First-principles data

formula	symmetry	method	remark	density of states within about 0.4 eV of the Fermi level [states/eV per atom]
Bi2Pt8Te	P4/mmm	DFT (LDA)	-	0.434
rhombohedral Sb	R-3m	PBE+D3	doubtful	0.161